formula & space group & system & theory & mean outward NN displacement Δr around the defect [Å] & max. displacement of host atoms [Å] \\
\hline
Pb$_{3}$SnS$_{4}$ & P$\bar{1}$ & v$_\text{S}^{0}$ defect (next to 4 Pb and 2 Sn), 32-atom supercell & HSE06 & -0.062 & 0.244 \\
Y$_{2}$Sc$_{4}$Ge$_{3}$O$_{2}$ & I4/mmm & v$_\text{O}^{0}$ defect, 33-atom supercell & r2SCAN & 0.028 & 0.041 \\
scandium antimonide & P6$_{3}$/mmc & Sc$_\text{Sb}^{0}$ defect (site 2 of 2), 32-atom supercell & r2SCAN & 0.212 & 0.217 \\
TaNbRu$_{4}$Co$_{2}$ & Pmm2 & Co$_\text{Ta}^{0}$ defect, 32-atom supercell & r2SCAN & -0.070 & 0.089 \\